Simulation summary

Within rev-vdW-DF2, WO2F on Si-terminated tetragonal WSi2(112) is found to have a zero-point energy change on adsorption of 0.04 eV, a net Bader charge on the adsorbate of -1.59 e, a work function change on adsorption (one adsorbate per 1.24 nm²) of 0.55 eV and a highest harmonic wavenumber of the adsorbate of 612 cm-1.

AlH(N(CH3)2)2 adsorbed on Al-terminated γ-TiAl(110) was studied in rev-vdW-DF2, where its zero-point energy change on adsorption equals 0.06 eV, its net Bader charge on the adsorbate equals -1.31 e, its work function change on adsorption (one adsorbate per 1.37 nm²) equals -0.73 eV and its highest harmonic wavenumber of the adsorbate equals 3014 cm-1.

AlHF2 on Al/Co-terminated CoAl(110) was studied in rev-vdW-DF2, where its zero-point energy change on adsorption equals 0.02 eV, its net Bader charge on the adsorbate equals -0.04 e, its work function change on adsorption (one adsorbate per 0.91 nm²) equals 0.64 eV and its highest harmonic wavenumber of the adsorbate equals 1772 cm-1.

cyclo-CH2CH2CH2CH2CHCH adsorbed on Ir(111) was studied in rev-vdW-DF2, where its zero-point energy change on adsorption equals -0.06 eV, its net Bader charge on the adsorbate equals -0.09 e, its work function change on adsorption (one adsorbate per 1.03 nm²) equals -1.01 eV and its highest harmonic wavenumber of the adsorbate equals 2971 cm-1.

Within rev-vdW-DF2, AlBrI2 adspecies on the Al termination of Al3Ta(110) is found to have a zero-point energy change on adsorption of 0.01 eV, a net Bader charge on the adsorbate of -0.96 e, a work function change on adsorption (one adsorbate per 1.4 nm²) of 0.34 eV and a highest harmonic wavenumber of the adsorbate of 293 cm-1.

Within rev-vdW-DF2, H2 adsorbed on Co(0001) is found to have a zero-point energy change on adsorption of 0.08 eV, a net Bader charge on the adsorbate of -0.07 e, a work function change on adsorption (one adsorbate per 0.85 nm²) of -0.25 eV and a highest harmonic wavenumber of the adsorbate of 2430 cm-1.

Within rev-vdW-DF2, SiBr2 adsorbed on Mo(111) is found to have a zero-point energy change on adsorption of 0.02 eV, a net Bader charge on the adsorbate of -0.68 e, a work function change on adsorption (one adsorbate per 1.2 nm²) of 0.22 eV and a highest harmonic wavenumber of the adsorbate of 303 cm-1.

CH2ICHO/Ru(0001) was studied in rev-vdW-DF2 (remark: some starts fell apart, so it may be short-lived), where its zero-point energy change on adsorption equals -0.01 eV, its net Bader charge on the adsorbate equals -0.52 e, its work function change on adsorption (one adsorbate per 1.02 nm²) equals -0.80 eV and its highest harmonic wavenumber of the adsorbate equals 3021 cm-1.